{"formula": "Ba4Cd2Bi3As", "sg": "Cm", "xc": "hybrid DFT (HSE06)", "electron effective mass [m_0]": 0.09}
{"formula": "Ga2Al2PSb2As", "sg": "C2", "xc": "MS1", "remark": "doubtful", "electron effective mass [m_0]": 0.14}